DFT results

PBEsol predicts that spinel magnesium chromite (remark: not the ground state) has an a-axis length of 8.330 Å, a D$_{calc}$ of 4.420 g/cm³, an average nearest-neighbour interatomic distance of 1.979 Å and an average distance between Mg and its 4 nearest neighbours of 1.975 Å. When MgCr2O4 (Fd-3m) is measured, a = 8.333 Å (picrochromite, spinel, 299 K, X-ray diffraction) and the density is 4.39 g/cm³ (293 K).